First-principles data

| Formula | Symmetry | Functional | Remark | Energy of mixing from Mg2SiO4 and Zn2SiO4 in the Cmc21 structure [meV/atom] |
|---|---|---|---|---|
| Mg$_3$ZnSi$_2$O$_8$ | Cm, No. 8 | rigid-ion Morse (force field) | doubtful: the cell and its end members may not have kept one structure | 5.789 |